Computed values

ZnTe (F-43m), Mg on Zn's site
functional: HSE06
sole stable charge state: 0.00 e

(In + P)-doped rutile TiO₂ (8-f.u. cell, Ti sites substituted with 1 In and 1 P), lowest in energy of the arrangements tried, relaxed to σij = 0, Cm space group, indexed on the ideal rutile cell with a ≤ b
functional: LDA
remark: not checked against measurements; undoped rutile TiO2 comes out much too soft; includes local shifts around the defects
site-averaged Ti polar displacement δa: 0.027 Å
mean Ti polar displacement ⟨ub⟩: 0.027 Å
average Ti polar off-centering along c: 0.036 Å

adlayer of chd on Al-terminated RuAl(100), 1.61 nm² cell, chd: 1,3-cyclohexadiene
functional: rev-vdW-DF2
remark: a forced packing, past saturation
Φ(θ = 3.1 nm⁻²): 4.07 eV
mean Bader charge per adsorbate at 3.1 per nm²: -1.47 e
Φ(θ = 4.3 nm⁻²): 4.22 eV
mean Bader charge per adsorbate at 4.3 per nm²: -1.20 e
Φ(θ = 5.0 nm⁻²): 4.58 eV
mean Bader charge per adsorbate at 5.0 per nm²: -1.28 e

amorphous indium gallium zinc oxide with an atomic ratio of In:Ga:Zn = 4:2:3, Zn atom (bonded to 3 O and 1 H; to 4 O without the defect; 2.04 Å from the defect) at an O vacancy holding one H (charge -1; as H on metal; the missing O was bonded to 1 In, 1 Ga and 2 Zn; nearest metals Ga at 1.7 Å, Zn at 2.1 Å, In at 2.5 Å, Zn at 2.9 Å and Zn at 3.5 Å)
functional: r2SCAN
remark: such values missed their lab check; a learned potential made the glass; it may ionize in a larger cell; metals trap two of the electrons, and in HSE06 such forms are almost never as stable as charge +1
⁶⁷Zn NQCC (C_Q): -40.8 MHz
asymmetry ηQ of the quadrupole coupling tensor: 0.62

aqueous [PdCl3(H2O)]⁻, square planar, singlet
functional: B3LYP-D4/C-PCM with no outer waters
distance from the most positive H to its bonded O atom: 0.974 Å
zero-point energy (ZPE): 73.8 kJ mol⁻¹
CN of Pd: 4

InGaZnO4 (P2/m), N on O's site next to a vacancy of In, Ga and Zn ordered in rows, charge +2, on the In site with 6 O at 2.15 to 2.21 Å and the O site with 1 Ga at 1.94 Å and 3 In at 2.21 to 2.23 Å
functional: r2SCAN
QTAIM charge of a single O atom 1.5 Å away from the defect centre: -0.69 e
QTAIM charge of a single O atom 1.9 Å away from the defect centre: -0.72 e
QTAIM charge of a single O atom 2.7 Å away from the defect centre: -1.26 e
2-atom average of the O net atomic charge (Bader) at 2.8 Å from the defect center: -1.25 e
QTAIM charge of a single In atom 2.8 Å away from the defect centre: 1.91 e
QTAIM charge of a single Ga atom 3.0 Å away from the defect centre: 1.88 e

silicon (100) surface, 2×1 dimer reconstruction, with one chlorine atom on each dimer atom, reaction SiH4 → SiH3* + H* (opening one of the surface's Si-Si bonds), 1.18 nm² supercell
functional: ωB97M-V//r2SCAN+rVV10
remark: not checked against measurements
reaction energy with the products still adsorbed, referenced to the separated reactants: 0.42 eV

bare W(110) slab, reacted SiF4 (split into F3Si (on W) and F (on W)), adsorption density 0.88 nm⁻²
functional: r2SCAN on r2SCAN+rVV10 geometries
remark: other products may be lower
work function Φ of the adsorbate/substrate system: 5.25 eV

hydrogenated amorphous silicon carbonitride (a-SiCN:H, 39 at.% H, Si₃₆N₂₂C₂₈H₅₄ cell), reaction Si-CH3 + H2 → Si-H + CH4 of one molecule with one Si-CH3 bond, for one representative 1.87 Å Si–C bond, attacked Si coordinated by 2 N and 2 C, leaving C by 3 H and 1 Si, at 107°, 111° and 115° to the breaking bond
functional: r2SCAN+rVV10
remark: not checked against measurements; the glass is a bond-switching model
reactant complex energy with respect to the isolated molecule and the empty glass: -0.09 eV

gas-phase dissociative ionization e⁻ + ZnH(iPr) → Zn(iPr) + H⁺ + 2 e⁻
functional: PBE0-D3(BJ)//ωB97X-D3(BJ)
remark: not checked against measurements
thermochemical onset at 0 K: 16.72 eV

aqueous Si–N bond cleavage by F⁻ at a Si(NH₂)-NH corner site of the Si₄(NH)₆ cage model of silicon nitride (other corners H-terminated), extra explicit waters: 3, etchant: 1 M, mechanism: associative
functional: B3LYP-D4/C-PCM
remark: this method missed its lab check; ωB97M-V's Si-N barriers are far below those from measured etch rates
free energy rise between the two structures that determine the ωB97M-V barrier (25 °C): 52.7 kJ mol⁻¹

zinc-blende ZnSe (F-43m), Be on Zn's site, neutral, 1e20 defects/cm³
functional: PBEsol (partly with r2SCAN force constants) + T-matrix and Boltzmann transport
remark: the same calculation in r2SCAN missed its lab check; a lower structure may have been missed; this charge state may not be the stable one
lattice thermal conductivity at 300 K with a boundary scattering length of 20 nm: 3.48 W/(m K)
lattice thermal conductivity at 300 K with a boundary scattering length of 100 nm: 6.74 W/(m K)
lattice thermal conductivity at 300 K with a boundary scattering length of 1000 nm: 11.8 W/(m K)